Relaxed structures from a DFT study of these cases:
- a 2-atom Pd cluster on a free monolayer of MoS2, with one top S in 16 missing
- a single Pd adatom on a free monolayer of MoS2, with one top S in 16 missing
- a 3-atom Pd cluster on a free monolayer of MoS2, with one top S in 16 missing
- a 4-atom Pd cluster on a free monolayer of MoS2, with one top S in 16 missing
- a 5-atom Pd cluster on a free monolayer of MoS2, with one top S in 16 missing
- a 6-atom Pd cluster on a free monolayer of MoS2, with one top S in 16 missing

They can include metastable forms and reference structures, such as a clean host or a free molecule. Learned potentials proposed many of the starting structures, and made any amorphous part.

A slab (Mo16Pd3S31, net moment 2 μB), relaxed in rev-vdW-DF2 with the first atom held:
50
Lattice="12.6927 0 0 -6.3464 10.9922 0 0 0 21.7" pbc="T T F"
S 1.587 0.916 2.052
S 4.786 0.927 2.05
S -1.573 6.425 2.013
S 1.609 6.431 2.022
S 4.793 6.407 2.014
S 7.918 6.405 2.003
S -3.168 9.194 1.994
S 0.026 9.188 2.041
S 3.212 9.204 2.027
S 6.35 9.164 1.961
S 7.957 0.932 2.072
S 11.133 0.918 2.082
S 0.009 3.644 2.072
S 3.2 3.666 2.058
S 6.354 3.667 2.065
S 9.515 3.654 2.052
Mo 6.358 7.382 3.536
Mo -4.793 10.033 3.537
Mo 3.195 1.818 3.612
Mo 6.361 1.839 3.634
Mo 9.536 1.838 3.644
Mo -1.596 4.605 3.592
Mo 1.603 4.607 3.598
Mo 4.781 4.599 3.629
Mo 7.936 4.597 3.617
Mo 0.017 7.346 3.589
Mo -3.186 7.35 3.556
Mo 3.215 7.353 3.579
Mo 4.838 10.044 3.574
Mo -1.579 10.084 3.603
Mo 1.617 10.087 3.621
Mo 0.022 1.819 3.662
S -1.599 6.453 5.14
S 7.912 6.498 5.136
S -3.227 9.146 5.132
S 1.648 0.784 5.184
S 11.113 0.826 5.226
S 4.773 0.909 5.191
S 7.945 0.916 5.204
S 3.158 3.659 5.187
S 6.361 3.683 5.198
S 9.534 3.693 5.187
S 0 3.798 5.197
S 1.619 6.448 5.152
S 4.814 6.498 5.15
S 0.012 9.161 5.172
S 3.263 9.153 5.158
Pd 0.13 1.907 6.557
Pd 2.405 3.103 7.281
Pd 0.952 2.006 9.046

A slab (Mo16Pd4S31), relaxed in r2SCAN+rVV10 with the first atom held:
51
Lattice="12.6927 0 0 -6.3464 10.9922 0 0 0 21.7" pbc="T T F"
S 1.587 0.916 2.052
S 4.742 6.391 2.03
S 7.925 6.393 2.019
S -3.167 9.165 2.03
S 6.345 9.152 2.029
S 4.753 0.911 2.079
S 7.917 0.915 2.112
S 11.07 0.915 2.092
S -0.01 3.657 2.087
S 3.167 3.657 2.076
S 6.331 3.657 2.082
S 9.502 3.657 2.102
S -1.587 6.402 2.064
S 1.572 6.394 2.068
S -0.004 9.162 2.081
S 3.142 9.155 2.053
Mo 6.348 7.322 3.545
Mo 0.008 1.817 3.619
Mo 3.171 1.821 3.63
Mo 6.32 1.828 3.647
Mo -1.594 4.588 3.64
Mo 1.58 4.573 3.635
Mo 4.749 4.581 3.63
Mo 7.91 4.6 3.629
Mo -3.195 7.331 3.594
Mo -0.008 7.323 3.627
Mo 3.168 7.319 3.604
Mo 4.761 10.022 3.575
Mo -4.761 10.055 3.567
Mo -1.602 10.069 3.63
Mo 9.48 1.838 3.663
Mo 1.573 10.064 3.653
S 11.114 0.816 5.13
S 4.789 6.47 5.145
S 1.594 0.835 5.188
S 4.736 0.902 5.197
S 7.855 0.89 5.249
S -0.008 3.673 5.213
S 3.167 3.658 5.186
S 6.331 3.676 5.191
S 9.496 3.762 5.227
S -1.61 6.432 5.172
S 1.585 6.41 5.177
S 7.888 6.487 5.152
S -3.243 9.14 5.156
S -0.025 9.143 5.194
S 3.196 9.125 5.19
Pd 6.368 9.124 5.493
Pd 9.654 1.849 6.589
Pd -0.2 1.552 6.723
Pd 4.42 10.342 6.884

A slab (Mo16Pd4S31, net moment 2 μB), relaxed in r2SCAN+rVV10 with the first atom held:
51
Lattice="12.6927 0 0 -6.3464 10.9922 0 0 0 21.7" pbc="T T F"
S 1.587 0.916 2.052
S 3.135 9.185 1.939
S 4.755 0.964 2.028
S 7.925 0.961 2.02
S 11.102 0.994 1.967
S -0.005 3.691 2.031
S 3.169 3.679 2.035
S 6.35 3.7 2.037
S 9.506 3.711 2.031
S -1.603 6.444 2.025
S 1.567 6.427 2.007
S 4.761 6.423 1.981
S 7.925 6.445 2.025
S -3.204 9.213 2.044
S -0.009 9.194 2.006
S 6.347 9.197 1.994
Mo 4.726 10.116 3.446
Mo 3.178 7.358 3.53
Mo 6.307 7.379 3.527
Mo -0.001 1.851 3.583
Mo 3.173 1.855 3.602
Mo 6.345 1.869 3.59
Mo 9.522 1.868 3.569
Mo -1.593 4.612 3.586
Mo 1.583 4.607 3.579
Mo 4.755 4.614 3.58
Mo 7.928 4.616 3.599
Mo -3.183 7.368 3.587
Mo -0.006 7.362 3.568
Mo -4.816 10.087 3.599
Mo -1.573 10.126 3.569
Mo 1.592 10.102 3.553
S 4.766 0.946 5.148
S 7.944 0.936 5.123
S 11.124 0.876 5.088
S -0.004 3.69 5.136
S 3.17 3.704 5.144
S 6.338 3.704 5.148
S 9.52 3.69 5.145
S -1.587 6.447 5.136
S 1.595 6.456 5.11
S 4.763 6.494 5.107
S 7.888 6.512 5.13
S -3.143 9.201 5.123
S 0.018 9.194 5.121
S 3.25 9.181 5.075
S 1.57 0.915 5.176
Pd 5.992 9.199 5.54
Pd -4.523 10.01 6.786
Pd 7.32 7.535 7.117
Pd 6.053 9.496 8.122

A slab (Mo16Pd4S31), relaxed in r2SCAN+rVV10 with the first atom held:
51
Lattice="12.6927 0 0 -6.3464 10.9922 0 0 0 21.7" pbc="T T F"
S 1.587 0.916 2.052
S 11.081 0.917 2.049
S -3.169 9.148 2.049
S 3.145 9.148 2.048
S 4.753 0.904 2.102
S 7.914 0.906 2.103
S 3.172 3.642 2.1
S 6.335 3.64 2.112
S 9.496 3.646 2.101
S -0.013 3.65 2.085
S -1.594 6.388 2.075
S 1.57 6.386 2.075
S 4.758 6.382 2.079
S 7.909 6.383 2.083
S -0.011 9.148 2.085
S 6.335 9.148 2.068
Mo -0.012 1.801 3.624
Mo -1.6 4.562 3.645
Mo 1.577 4.561 3.643
Mo -3.182 7.318 3.618
Mo -0.01 7.31 3.634
Mo 3.161 7.317 3.615
Mo 6.332 7.33 3.615
Mo -4.766 10.074 3.575
Mo -1.598 10.056 3.642
Mo 1.578 10.056 3.643
Mo 4.744 10.075 3.573
Mo 3.155 1.81 3.654
Mo 6.333 1.811 3.669
Mo 9.515 1.811 3.652
Mo 4.749 4.555 3.665
Mo 7.92 4.555 3.667
S 1.533 0.838 5.18
S 11.134 0.842 5.18
S 4.738 0.886 5.214
S 7.93 0.887 5.211
S -0.012 3.634 5.189
S 3.15 3.639 5.211
S 6.333 3.642 5.225
S 9.519 3.64 5.214
S -1.6 6.403 5.188
S 1.579 6.402 5.186
S 4.74 6.446 5.18
S 7.929 6.449 5.178
S -3.239 9.14 5.171
S -0.012 9.136 5.198
S 3.219 9.137 5.172
Pd 6.332 9.207 5.502
Pd 5.034 7.577 7.146
Pd 7.64 7.566 7.14
Pd 6.357 9.555 8.125

A slab (Mo16Pd4S31), relaxed in r2SCAN+rVV10 with the first atom held:
51
Lattice="12.6927 0 0 -6.3464 10.9922 0 0 0 21.7" pbc="T T F"
S 1.587 0.916 2.052
S 11.089 0.917 2.041
S -1.591 6.394 2.043
S 1.552 6.384 2.037
S 4.753 6.383 2.044
S 7.935 6.381 2.017
S -3.184 9.164 2.031
S 3.147 9.188 2.02
S 6.338 9.174 2.033
S 4.736 0.914 2.087
S 7.91 0.92 2.068
S 3.172 3.647 2.104
S 6.324 3.647 2.095
S 9.508 3.645 2.062
S -0.003 3.652 2.067
S -0.026 9.162 2.055
Mo 6.368 7.344 3.543
Mo -0.012 1.81 3.613
Mo 6.335 1.814 3.641
Mo 9.511 1.818 3.623
Mo -1.598 4.569 3.613
Mo 1.573 4.572 3.632
Mo 4.752 4.564 3.645
Mo 7.93 4.568 3.62
Mo -3.183 7.32 3.583
Mo -0.016 7.321 3.602
Mo 3.131 7.347 3.556
Mo -4.783 10.068 3.574
Mo -1.611 10.064 3.621
Mo 1.563 10.08 3.608
Mo 4.755 10.078 3.572
Mo 3.147 1.812 3.651
S 7.92 6.442 5.137
S 4.758 6.555 5.078
S -3.247 9.136 5.147
S 3.194 9.165 5.141
S 1.525 0.841 5.176
S 4.74 0.89 5.194
S 7.93 0.898 5.184
S 11.124 0.86 5.161
S -0.021 3.648 5.172
S 3.122 3.642 5.239
S 6.386 3.629 5.223
S 9.52 3.654 5.176
S -1.604 6.41 5.154
S 1.579 6.424 5.152
S -0.019 9.146 5.166
Pd 6.318 9.085 5.511
Pd 4.833 4.936 6.578
Pd 4.312 7.814 6.9
Pd 6.812 6.883 7.057

A slab (Mo16Pd4S31, net moment 2 μB), relaxed in r2SCAN+rVV10 with the first atom held:
51
Lattice="12.6927 0 0 -6.3464 10.9922 0 0 0 21.7" pbc="T T F"
S 1.587 0.916 2.052
S -0.007 3.679 2.046
S -1.596 6.434 2.05
S 1.585 6.435 2.046
S 4.762 0.936 2.062
S 7.928 0.936 2.069
S 11.095 0.906 2.066
S 3.179 3.678 2.054
S 6.345 3.678 2.063
S 9.506 3.675 2.061
S 4.776 6.437 2.054
S 7.909 6.436 2.06
S -3.19 9.192 2.058
S -0.001 9.191 2.06
S 3.191 9.2 2.065
S 6.347 9.177 2.053
Mo -0.009 1.842 3.602
Mo 3.18 1.847 3.614
Mo 9.509 1.847 3.624
Mo 6.343 1.851 3.628
Mo -1.594 4.598 3.605
Mo 1.585 4.597 3.602
Mo 4.764 4.592 3.615
Mo 7.921 4.592 3.62
Mo -3.185 7.351 3.608
Mo -0.005 7.351 3.605
Mo 3.175 7.356 3.602
Mo 6.335 7.385 3.595
Mo -4.797 10.084 3.591
Mo -1.588 10.106 3.619
Mo 1.582 10.103 3.624
Mo 4.803 10.067 3.606
S 1.557 0.943 5.167
S 4.754 0.935 5.181
S 7.929 0.934 5.185
S 11.127 0.929 5.18
S -0.004 3.686 5.153
S 3.166 3.684 5.165
S 6.341 3.684 5.181
S 9.519 3.686 5.173
S -1.588 6.429 5.155
S 1.58 6.429 5.153
S 4.735 6.448 5.169
S 7.931 6.456 5.169
S -3.197 9.165 5.167
S -0.005 9.175 5.172
S 3.185 9.159 5.181
Pd 6.3 7.689 6.381
Pd -5.085 9.952 6.366
Pd 5.034 9.928 6.459
Pd 6.42 9.144 8.523

A slab (Mo16Pd4S31, net moment 2 μB), relaxed in r2SCAN+rVV10 with the first atom held:
51
Lattice="12.6927 0 0 -6.3464 10.9922 0 0 0 21.7" pbc="T T F"
S 1.587 0.916 2.052
S 11.089 0.952 2.017
S 4.759 6.41 2.041
S 3.137 9.163 2.01
S 6.332 9.169 2.03
S 4.754 0.932 2.074
S 7.922 0.928 2.074
S -0.012 3.678 2.068
S 3.167 3.666 2.075
S 6.338 3.668 2.078
S 9.507 3.674 2.074
S -1.602 6.421 2.075
S 1.566 6.414 2.063
S 7.914 6.418 2.07
S -3.19 9.178 2.069
S -0.01 9.168 2.067
Mo 4.737 10.089 3.519
Mo -0.005 1.829 3.605
Mo 3.163 1.833 3.63
Mo 6.338 1.841 3.636
Mo 9.519 1.837 3.621
Mo -1.6 4.588 3.63
Mo 1.578 4.586 3.624
Mo 4.752 4.591 3.626
Mo 7.92 4.579 3.632
Mo -3.191 7.342 3.629
Mo -0.012 7.338 3.626
Mo 3.173 7.337 3.594
Mo 6.312 7.363 3.582
Mo -4.808 10.084 3.59
Mo -1.585 10.095 3.622
Mo 1.585 10.078 3.615
S 11.137 0.855 5.139
S 3.242 9.162 5.135
S 1.552 0.883 5.175
S 4.75 0.923 5.189
S 7.937 0.914 5.179
S -0.008 3.659 5.173
S 3.162 3.673 5.183
S 6.333 3.675 5.191
S 9.515 3.663 5.188
S -1.6 6.423 5.184
S 1.589 6.427 5.167
S 4.764 6.465 5.161
S 7.887 6.454 5.16
S -3.21 9.191 5.151
S 0.002 9.17 5.18
Pd 6.18 9.231 5.562
Pd 7.152 7.287 7.147
Pd -4.342 9.588 7.083
Pd 6.057 9.346 8.165

A slab (Mo16Pd4S31), relaxed in PBEsol with the first atom held:
51
Lattice="12.6927 0 0 -6.3464 10.9922 0 0 0 21.7" pbc="T T F"
S 1.587 0.916 2.052
S 11.085 0.921 2.035
S -1.586 6.402 2.042
S 1.562 6.393 2.047
S 7.935 6.386 2.029
S -3.187 9.171 2.036
S 3.144 9.189 2.028
S 6.334 9.175 2.047
S 4.732 0.918 2.089
S 7.903 0.927 2.066
S -0.003 3.658 2.061
S 3.175 3.654 2.115
S 6.314 3.657 2.104
S 9.505 3.651 2.057
S 4.763 6.385 2.075
S -0.03 9.165 2.056
Mo -0.015 1.815 3.599
Mo 3.143 1.813 3.646
Mo 6.33 1.818 3.635
Mo 9.509 1.824 3.609
Mo -1.598 4.573 3.6
Mo 1.567 4.578 3.626
Mo 7.934 4.568 3.615
Mo -3.176 7.327 3.578
Mo -0.012 7.325 3.598
Mo 6.377 7.35 3.559
Mo 3.137 7.351 3.566
Mo -4.784 10.073 3.575
Mo -1.614 10.068 3.616
Mo 1.555 10.086 3.599
Mo 4.745 10.09 3.567
Mo 4.75 4.567 3.659
S 11.12 0.874 5.141
S -1.598 6.411 5.137
S 1.579 6.425 5.145
S 7.952 6.425 5.128
S 4.781 6.564 5.102
S -3.246 9.14 5.134
S 3.182 9.185 5.128
S 1.517 0.846 5.161
S 4.738 0.893 5.18
S 7.927 0.905 5.165
S -0.028 3.65 5.152
S 3.09 3.629 5.234
S 6.39 3.627 5.216
S 9.524 3.653 5.157
S -0.021 9.152 5.152
Pd 6.289 9.115 5.497
Pd 4.729 4.832 6.494
Pd 4.195 7.873 6.832
Pd 6.617 6.825 6.903

A slab (Mo16Pd4S31), relaxed in rev-vdW-DF2 with the first atom held:
51
Lattice="12.6927 0 0 -6.3464 10.9922 0 0 0 21.7" pbc="T T F"
S 1.587 0.916 2.052
S 11.089 0.914 2.043
S -1.594 6.395 2.043
S 1.551 6.383 2.034
S 7.932 6.384 2.02
S -3.185 9.164 2.032
S 3.15 9.189 2.021
S 6.339 9.176 2.035
S 4.735 0.914 2.085
S 7.911 0.92 2.067
S 3.173 3.648 2.104
S 6.323 3.648 2.095
S 9.507 3.645 2.062
S -0.005 3.651 2.066
S 4.756 6.384 2.05
S -0.025 9.161 2.053
Mo -0.013 1.81 3.624
Mo 6.334 1.812 3.65
Mo 9.51 1.818 3.634
Mo -1.599 4.569 3.623
Mo 1.571 4.573 3.642
Mo 7.93 4.568 3.631
Mo -3.185 7.322 3.596
Mo -0.017 7.32 3.612
Mo 3.128 7.348 3.567
Mo 6.37 7.348 3.562
Mo -4.781 10.068 3.588
Mo -1.611 10.064 3.63
Mo 1.564 10.078 3.618
Mo 4.756 10.076 3.588
Mo 3.148 1.814 3.661
Mo 4.751 4.563 3.661
S 4.753 6.558 5.099
S 1.526 0.844 5.198
S 4.741 0.89 5.215
S 7.929 0.896 5.206
S 11.123 0.862 5.184
S -0.022 3.648 5.194
S 6.391 3.624 5.244
S 9.52 3.654 5.198
S -1.604 6.41 5.176
S 1.576 6.423 5.173
S 7.917 6.44 5.162
S -3.244 9.137 5.17
S -0.019 9.146 5.187
S 3.193 9.16 5.165
S 3.117 3.64 5.261
Pd 6.323 9.093 5.551
Pd 4.835 4.923 6.609
Pd 4.318 7.822 6.945
Pd 6.833 6.884 7.113

A slab (Mo16Pd4S31, net moment 2 μB), relaxed in PBEsol with the first atom held:
51
Lattice="12.6927 0 0 -6.3464 10.9922 0 0 0 21.7" pbc="T T F"
S 1.587 0.916 2.052
S 4.759 0.933 2.064
S 7.925 0.934 2.071
S 11.089 0.907 2.065
S -0.009 3.676 2.05
S 3.176 3.675 2.058
S 6.343 3.675 2.065
S 9.503 3.673 2.065
S -1.598 6.431 2.054
S 1.583 6.433 2.05
S 4.772 6.431 2.054
S 7.907 6.43 2.06
S -3.19 9.191 2.058
S -0.005 9.189 2.064
S 3.184 9.198 2.064
S 6.344 9.175 2.056
Mo -0.011 1.837 3.596
Mo 3.176 1.844 3.61
Mo 6.34 1.849 3.622
Mo 9.506 1.845 3.62
Mo -1.596 4.596 3.6
Mo 1.583 4.595 3.597
Mo 4.762 4.59 3.61
Mo 7.918 4.59 3.617
Mo -3.189 7.35 3.602
Mo -0.007 7.348 3.599
Mo 3.175 7.354 3.596
Mo 6.332 7.373 3.585
Mo -4.793 10.086 3.582
Mo -1.592 10.104 3.616
Mo 1.58 10.101 3.62
Mo 4.792 10.07 3.595
S -0.007 3.681 5.139
S -1.592 6.428 5.142
S 1.579 6.428 5.139
S 1.555 0.94 5.156
S 4.752 0.934 5.168
S 7.924 0.933 5.172
S 11.123 0.924 5.167
S 3.164 3.682 5.152
S 6.338 3.68 5.168
S 9.516 3.684 5.16
S 4.733 6.445 5.158
S 7.926 6.455 5.158
S -3.202 9.163 5.156
S -0.008 9.172 5.159
S 3.185 9.159 5.168
Pd 6.299 7.686 6.33
Pd -5.084 9.952 6.32
Pd 5.039 9.923 6.397
Pd 6.409 9.14 8.45

A slab (Mo16Pd4S31, net moment 2 μB), relaxed in rev-vdW-DF2 with the first atom held:
51
Lattice="12.6927 0 0 -6.3464 10.9922 0 0 0 21.7" pbc="T T F"
S 1.587 0.916 2.052
S -0.007 3.68 2.043
S 3.178 3.681 2.049
S -1.597 6.437 2.047
S 1.586 6.438 2.043
S 4.762 0.938 2.055
S 7.928 0.939 2.063
S 11.094 0.906 2.066
S 6.345 3.681 2.056
S 9.506 3.679 2.057
S 4.778 6.442 2.054
S 7.906 6.441 2.061
S -3.193 9.196 2.058
S -0.002 9.193 2.056
S 3.192 9.204 2.066
S 6.346 9.18 2.059
Mo -0.009 1.844 3.611
Mo 3.18 1.85 3.621
Mo 6.342 1.854 3.633
Mo 9.507 1.851 3.632
Mo -1.594 4.601 3.612
Mo 1.585 4.6 3.609
Mo 4.764 4.594 3.622
Mo 7.92 4.594 3.628
Mo -3.185 7.354 3.617
Mo -0.005 7.353 3.612
Mo 3.175 7.358 3.611
Mo 6.334 7.386 3.612
Mo -4.796 10.088 3.609
Mo -1.588 10.11 3.627
Mo 1.58 10.107 3.631
Mo 4.802 10.07 3.624
S 4.755 0.939 5.199
S 7.926 0.939 5.204
S 11.123 0.94 5.202
S 1.561 0.956 5.19
S -0.004 3.689 5.173
S 3.167 3.686 5.184
S 6.34 3.685 5.2
S 9.518 3.69 5.192
S -1.587 6.432 5.176
S 1.579 6.432 5.173
S 4.727 6.442 5.192
S 7.936 6.452 5.191
S -3.189 9.166 5.19
S -0.006 9.178 5.191
S 3.175 9.161 5.202
Pd 6.299 7.682 6.408
Pd -5.077 9.961 6.395
Pd 5.028 9.935 6.487
Pd 6.414 9.146 8.56

A slab (Mo16Pd5S31), relaxed in r2SCAN+rVV10 with the first atom held:
52
Lattice="12.6927 0 0 -6.3464 10.9922 0 0 0 21.7" pbc="T T F"
S 1.587 0.916 2.052
S -3.169 9.157 2.044
S 3.147 9.176 2.043
S 4.749 0.907 2.098
S 7.921 0.914 2.102
S 11.076 0.916 2.058
S 3.166 3.641 2.093
S 6.357 3.65 2.149
S -0.011 3.655 2.081
S 9.488 3.651 2.142
S -1.593 6.388 2.076
S 1.554 6.385 2.057
S 4.758 6.385 2.065
S 7.926 6.364 2.097
S -0.013 9.152 2.08
S 6.34 9.168 2.052
Mo -0.01 1.805 3.619
Mo 1.577 4.564 3.639
Mo -3.175 7.332 3.62
Mo -0.011 7.313 3.631
Mo 3.143 7.335 3.582
Mo 6.351 7.356 3.592
Mo -4.767 10.071 3.578
Mo -1.602 10.061 3.636
Mo 1.573 10.067 3.639
Mo 4.755 10.074 3.585
Mo 3.152 1.811 3.653
Mo 6.333 1.797 3.668
Mo 9.518 1.801 3.668
Mo 4.735 4.55 3.652
Mo -1.584 4.565 3.652
Mo 7.928 4.568 3.707
S 4.75 6.495 5.114
S 1.531 0.841 5.178
S 11.148 0.84 5.184
S 4.731 0.881 5.21
S 7.925 0.884 5.217
S 0.004 3.634 5.19
S 3.135 3.642 5.221
S -1.599 6.409 5.187
S 1.586 6.412 5.172
S 7.918 6.556 5.214
S -0.014 9.141 5.191
S 3.213 9.148 5.171
S -3.234 9.155 5.167
S 6.28 3.593 5.28
S 9.607 3.602 5.272
Pd 6.33 9.146 5.518
Pd 7.944 4.626 6.568
Pd 5.149 5.171 6.868
Pd 4.402 7.865 6.92
Pd 7.034 7.184 7.22

A slab (Mo16Pd5S31), relaxed in r2SCAN+rVV10 with the first atom held:
52
Lattice="12.6927 0 0 -6.3464 10.9922 0 0 0 21.7" pbc="T T F"
S 1.587 0.916 2.052
S 7.91 0.911 2.039
S 11.085 0.92 2.015
S 6.335 3.647 2.031
S -0.012 3.662 2.048
S 9.51 3.651 2.027
S -1.592 6.4 2.02
S 1.563 6.41 2.012
S 4.725 6.381 1.953
S 7.95 6.373 1.959
S 6.321 9.144 1.962
S -3.166 9.158 1.998
S -0.022 9.168 2.042
S 3.137 9.173 1.986
S 4.74 0.913 2.077
S 3.163 3.643 2.055
Mo 3.171 7.338 3.54
Mo 6.337 7.294 3.455
Mo -4.788 10.009 3.517
Mo 4.74 10.049 3.515
Mo -0.032 1.822 3.584
Mo 3.176 1.831 3.629
Mo 6.341 1.827 3.606
Mo 9.496 1.827 3.588
Mo -1.606 4.579 3.591
Mo 1.579 4.598 3.589
Mo 4.756 4.594 3.574
Mo 7.925 4.576 3.573
Mo -3.192 7.324 3.554
Mo -0.013 7.327 3.581
Mo -1.606 10.062 3.612
Mo 1.576 10.071 3.594
S 1.526 0.788 5.098
S 11.073 0.846 5.137
S 6.338 3.681 5.139
S 9.502 3.666 5.143
S -1.615 6.421 5.128
S 1.593 6.441 5.123
S 4.797 6.493 5.081
S 7.879 6.464 5.082
S -3.252 9.134 5.144
S 3.218 9.146 5.12
S 4.806 0.881 5.211
S 7.928 0.908 5.156
S -0.004 3.729 5.179
S 3.174 3.761 5.175
S -0.009 9.142 5.153
Pd 6.286 9.051 5.404
Pd 2.999 1.823 6.525
Pd 0.146 1.852 6.624
Pd -4.748 10.454 6.962
Pd 5.008 10.636 7.067

A slab (Mo16Pd5S31, net moment 2 μB), relaxed in r2SCAN+rVV10 with the first atom held:
52
Lattice="12.6927 0 0 -6.3464 10.9922 0 0 0 21.7" pbc="T T F"
S 1.587 0.916 2.052
S 4.744 6.381 2.016
S 7.949 6.386 2.042
S 6.338 9.146 2.049
S 4.773 0.901 2.077
S 7.936 0.907 2.097
S 11.091 0.908 2.079
S -0.015 3.649 2.083
S 6.352 3.65 2.08
S 9.518 3.645 2.093
S 3.17 3.658 2.061
S -1.6 6.398 2.09
S 1.558 6.392 2.06
S -3.164 9.151 2.062
S -0.008 9.156 2.089
S 3.149 9.165 2.053
Mo 6.333 7.296 3.547
Mo 0 1.811 3.633
Mo 3.189 1.83 3.614
Mo 6.347 1.824 3.643
Mo -1.594 4.566 3.648
Mo 1.581 4.565 3.626
Mo 4.753 4.574 3.616
Mo 7.93 4.574 3.635
Mo -3.192 7.327 3.636
Mo -0.009 7.318 3.636
Mo 3.167 7.309 3.588
Mo 4.756 10.041 3.591
Mo -4.76 10.056 3.57
Mo -1.595 10.07 3.644
Mo 1.575 10.066 3.648
Mo 9.514 1.821 3.658
S 4.774 6.456 5.149
S 1.612 0.887 5.152
S 4.754 0.914 5.192
S 7.924 0.904 5.209
S 11.135 0.853 5.189
S 0.002 3.646 5.19
S 3.178 3.661 5.175
S 6.336 3.668 5.187
S 9.508 3.663 5.208
S -1.601 6.409 5.192
S 1.593 6.402 5.171
S 7.88 6.455 5.161
S -0.013 9.145 5.201
S 3.209 9.109 5.162
S -3.237 9.175 5.204
Pd 6.327 9.07 5.458
Pd -4.68 10.346 6.944
Pd 4.396 8.684 7.128
Pd 11.837 0.01 7.279
Pd 6.523 8.971 8.531

A slab (Mo16Pd5S31), relaxed in r2SCAN+rVV10 with the first atom held:
52
Lattice="12.6927 0 0 -6.3464 10.9922 0 0 0 21.7" pbc="T T F"
S 1.587 0.916 2.052
S 7.911 0.91 2.032
S 11.093 0.918 2.016
S 6.336 3.645 2.028
S 9.511 3.649 2.02
S -1.586 6.397 2.01
S 1.569 6.407 2.009
S 4.727 6.377 1.954
S 7.947 6.373 1.954
S 6.323 9.14 1.957
S -3.162 9.156 1.984
S -0.016 9.166 2.031
S 3.146 9.167 1.984
S 4.739 0.916 2.073
S 3.163 3.638 2.058
S -0.007 3.655 2.051
Mo -3.189 7.322 3.541
Mo 3.173 7.335 3.542
Mo 6.338 7.295 3.455
Mo -4.783 10.004 3.506
Mo 4.746 10.046 3.513
Mo -0.028 1.818 3.59
Mo 3.174 1.826 3.629
Mo 6.344 1.824 3.601
Mo 9.497 1.826 3.581
Mo -1.605 4.578 3.583
Mo 1.581 4.598 3.589
Mo 4.758 4.59 3.574
Mo 7.926 4.576 3.567
Mo -0.011 7.326 3.573
Mo -1.601 10.059 3.6
Mo 1.579 10.068 3.585
S 1.525 0.762 5.107
S 11.063 0.842 5.133
S 7.931 0.903 5.149
S 6.342 3.678 5.135
S 9.504 3.664 5.136
S -1.614 6.422 5.118
S 1.592 6.443 5.12
S 4.799 6.487 5.081
S 7.884 6.465 5.076
S -3.246 9.128 5.121
S -0.005 9.141 5.143
S 3.22 9.147 5.117
S 4.81 0.875 5.205
S -0.007 3.743 5.18
S 3.173 3.758 5.177
Pd 6.308 9.06 5.406
Pd 2.998 1.811 6.506
Pd 0.082 1.861 6.571
Pd -4.842 10.517 7.036
Pd 4.953 10.616 7.056

A slab (Mo16Pd5S31), relaxed in r2SCAN+rVV10 with the first atom held:
52
Lattice="12.6927 0 0 -6.3464 10.9922 0 0 0 21.7" pbc="T T F"
S 1.587 0.916 2.052
S -3.166 9.154 2.047
S 4.758 0.91 2.097
S 7.926 0.911 2.11
S 11.083 0.918 2.064
S 3.166 3.642 2.084
S 6.366 3.648 2.147
S -0.013 3.655 2.085
S 9.49 3.656 2.148
S -1.591 6.39 2.084
S 1.56 6.39 2.062
S 4.763 6.389 2.065
S 7.929 6.368 2.105
S -0.003 9.155 2.085
S 3.153 9.174 2.054
S 6.341 9.166 2.059
Mo -0.006 1.808 3.626
Mo 3.154 1.813 3.645
Mo 4.736 4.549 3.641
Mo 1.58 4.566 3.637
Mo -3.173 7.336 3.629
Mo -0.007 7.316 3.635
Mo 3.15 7.331 3.591
Mo 6.349 7.354 3.599
Mo -4.763 10.073 3.579
Mo -1.597 10.063 3.636
Mo 1.578 10.068 3.65
Mo 4.76 10.076 3.593
Mo 6.339 1.8 3.673
Mo 9.521 1.804 3.672
Mo -1.582 4.568 3.659
Mo 7.928 4.572 3.711
S 4.754 6.472 5.122
S 1.543 0.846 5.177
S 11.151 0.843 5.19
S 4.732 0.883 5.207
S 7.931 0.889 5.224
S 0.011 3.639 5.194
S 3.143 3.642 5.211
S -1.594 6.412 5.193
S 1.588 6.41 5.176
S 7.918 6.567 5.222
S -0.012 9.142 5.196
S 3.223 9.145 5.18
S -3.228 9.164 5.169
S 6.273 3.601 5.278
S 9.606 3.605 5.278
Pd 6.34 9.149 5.519
Pd 7.942 4.647 6.56
Pd 5.201 5.23 6.934
Pd 4.427 7.879 6.921
Pd 7.086 7.234 7.242

A slab (Mo16Pd5S31, net moment 2 μB), relaxed in r2SCAN+rVV10 with the first atom held:
52
Lattice="12.6927 0 0 -6.3464 10.9922 0 0 0 21.7" pbc="T T F"
S 1.587 0.916 2.052
S 4.749 0.903 2.109
S 7.916 0.906 2.114
S 11.074 0.906 2.079
S 3.155 3.647 2.09
S 6.338 3.639 2.099
S 9.502 3.65 2.103
S -0.015 3.677 2.081
S -1.598 6.407 2.102
S 1.571 6.411 2.102
S 4.733 6.388 2.071
S 7.929 6.385 2.065
S -3.175 9.149 2.067
S -0.016 9.153 2.109
S 3.154 9.158 2.1
S 6.333 9.153 2.073
Mo -0.006 1.829 3.611
Mo 3.152 1.82 3.65
Mo 1.574 4.574 3.649
Mo 4.746 4.551 3.64
Mo -3.202 7.323 3.643
Mo 6.345 7.312 3.579
Mo -4.774 10.075 3.588
Mo 4.77 10.067 3.62
Mo 6.331 1.819 3.669
Mo 9.502 1.827 3.665
Mo -1.603 4.572 3.652
Mo 7.917 4.571 3.655
Mo -0.015 7.322 3.662
Mo 3.165 7.319 3.654
Mo -1.61 10.062 3.659
Mo 1.564 10.072 3.667
S 1.527 0.864 5.182
S 4.731 0.902 5.215
S 7.919 0.908 5.227
S 11.151 0.892 5.18
S -0.011 3.646 5.192
S 3.156 3.649 5.204
S 6.33 3.658 5.213
S 9.504 3.664 5.216
S -1.614 6.408 5.204
S 1.578 6.402 5.21
S 4.791 6.407 5.167
S 7.879 6.445 5.196
S -3.261 9.153 5.185
S -0.026 9.151 5.223
S 3.197 9.158 5.198
Pd 6.383 9.14 5.509
Pd 12.159 0.078 7.125
Pd 5.783 7.198 7.111
Pd 4.136 9.15 7.336
Pd 6.341 9.122 8.71
